First-principles data

Within r2SCAN + one-dimensional multiphonon theory with HSE06 coupling, Li on Hf's site in monoclinic HfO2 (P21/c) (net spin 1 μB at charge 0 and 0 μB at charge -1) (remark: the host also self-traps holes; from an extrapolated curve; near or past the s-wave limit, so it only shows fast capture; such values missed their lab check badly, and real capture can be far faster) is found to have a direct multiphonon hole capture cross-section at 300 K, charge state -1 of 4.1e-13 cm².
Within HISS + one-dimensional multiphonon theory with HSE06 coupling, the N interstitial in 4H-SiC (net spin moment: 0 μB for charge +1, 1 μB for charge 0) (remark: from an extrapolated curve; other routes probably dominate; such values missed their lab check badly, and real capture can be far faster) is found to have a direct non-radiative multiphonon capture cross-section for electrons at 300 K, defect initially in charge state +1 of 3.8e-24 cm².